N on S's site in free-standing monolayer 1T-HfS2
functional: r2SCAN+rVV10
remark: depends on the cell's size; a lower bound, as the guest's own compounds aren't counted; not checked against measurements
formation energy at q = 0 under hafnium-rich conditions with N₂ gas as the nitrogen source: -0.95 eV
formation energy at q = 0 under sulfur-rich conditions with N₂ gas as the nitrogen source: 1.65 eV

bixbyite In₂O₃ (space group Ia3̄), substitutional La on the In site, In site with C2 symmetry, neutral charge state, defect concentration 1 × 10²⁰ cm⁻³
functional: r2SCAN + T-matrix and Boltzmann transport
remark: this method missed its lab check
lattice thermal conductivity κL at 200 K: 18.9 W/(m·K)
lattice thermal conductivity κL at 400 K: 8.78 W/(m·K)
lattice thermal conductivity κL at 600 K: 5.97 W/(m·K)

4-cation-layer free-standing (0001) slab of hexagonal wurtzite AlN (P63mc), 2×2 supercell, 3 F⁻ adsorbed on the positive surface and as many H⁺ on the negative surface per 33 Å² cell
functional: r2SCAN on r2SCAN+rVV10 geometries
remark: not checked against measurements
surface energy σ (mean of both faces, relative to the crystal and free HF at 0 K): -0.12 J m⁻²
0 K formation energy E_form relative to wurtzite bulk (P63mc) and HF(g): -30.7 meV per cation

a 4-layer stack of WS2 in AbA BaB AbA BaB stacking, sites lettered from the bottom, anions in capitals
functional: r2SCAN+rVV10
remark: not checked against measurements
vacuum-aligned VBM at Γ (upper-side vacuum): -5.360 eV
layer-projected weight of the valence band maximum (VBM) on layer 1 from the bottom: 10 %
layer-projected weight of the valence band maximum (VBM) on layer 2 from the bottom: 40 %
layer-projected weight of the valence band maximum (VBM) on layer 3 from the bottom: 40 %
layer-projected weight of the valence band maximum (VBM) on layer 4 from the bottom: 10 %
conduction band edge Ec at 0.53 of the Γ–K distance from the zone center, relative to the vacuum level on the upper side: -4.080 eV

corundum (Al₂O₃), H at an interstitial site paired with substitutional F on the O site, charge -2, C1 symmetry, local vibrational mode: the 3rd highest of 3, a bend or wag of H across its bonds to Al and Al
functional: RPBE at r2SCAN's lattice
harmonic vibrational frequency (80-site supercell, single k-point): 967 cm-1

oxygen vacancy with incorporated sulfur near the interface between amorphous HfO₂ and the amorphous In₃GaZn₂O₈ beneath it, 0.1 Å from interface 1 on the amorphous HfO₂ side
functional: TASK
remark: one site in one model; a metastable level in HSE06; the glass itself may hold the carrier; includes a wider rearrangement of the stack; the same calculation in HSE06 missed its lab check
(+4/+3) charge transition level above the VBM of amorphous In₃GaZn₂O₈: 0.54 eV
(+3/+2) charge transition level above the VBM of amorphous In₃GaZn₂O₈: 0.32 eV
(+2/+1) charge transition level above the VBM of amorphous In₃GaZn₂O₈: 1.46 eV

Cu₃P (space group P3̄m1), relaxed using the r2SCAN functional
functional: r2SCAN
remark: the lattice has imaginary phonons at 295 K in one or more functionals
resistivity–mean free path product for transport along a, constant-λ approximation: 12.6 ×10⁻¹⁶ Ω m²
ρ₀λ product along c (constant mean free path approximation): 17.0 ×10⁻¹⁶ Ω m²
ratio λ/⟨σ⟩ of mean free path to direction-averaged conductivity (constant λ): 13.8 ×10⁻¹⁶ Ω m²

HfN (space group Fm3̄m), randomly located hafnium vacancy defects (V_Hf), Hf-site fraction 24%, overall site fraction 12.0/100, no phonons, direction-averaged
functional: PBEsol + Kubo-Greenwood
remark: not checked against measurements; over 15% unsure, as the sampled cells differ; the cells have too few levels near the Fermi level for a sure extrapolation; the true value may be far higher, owing to localization; it may even be an insulator
residual electrical resistivity: 1710 uOhm cm
residual resistivity per unit defect concentration: 140 μΩ cm per % of sites

the reaction Ti(C2H5)Br3* → TiBr3* + C2H5* on Al-terminated Al3Ti(110)
functional: optB88-vdW//rev-vdW-DF2
remark: the same calculation in rev-vdW-DF2 missed its lab check
activation barrier relative to the adsorbed reactant: 0.55 eV

SiCl(CH₃)₃ + AlH₃ → SiH(CH₃)₃ + AlH₂Cl TS (ligand exchange, gas phase), singlet PES
functional: ωB97X-D3(BJ)
abs(ν_imag): 197 cm-1
Si···Al separation in the additional bonding contact between the reactants: 2.97 Å
Mayer bond order for the additional inter-reactant Si-Al bond: 0.17
Hirshfeld group charge Q of the atoms originating from the first reactant: 0.10 e

CH₃C(O)₂CHC(CH₃)O* + O* → CH₃C(O)₂CHC(CH₂)O* + OH* on Rh(211)
functional: RPBE//rev-vdW-DF2
remark: not checked against measurements
energy of reaction with all species adsorbed separately: -0.43 eV

reaction SnFBr₃(g) → SnFBr₂(g) + Br(g)
functional: r2SCAN-D4//ωB97X-D3(BJ)
remark: not checked against measurements
bond dissociation energy (BDE) at 0 K: 2.94 eV